Q: What does PBEsol give for a Fe atom occupying a C lattice site (FeC) in 4H-silicon carbide (4H structure, C(k) site, charge state 0, Fe off-site as in an interstitial–vacancy complex) (remark: from a small supercell, whose images affect the defect strongly)?
A: The iron–silicon separation for the 4th closest Si in the combined coordination environment of Fe and its unrelaxed site is 2.83 Å and the Fe–Si bond-stretching force constant (4th closest Si atom among the neighbours of Fe and of its original site) is -3.3 eV/Å².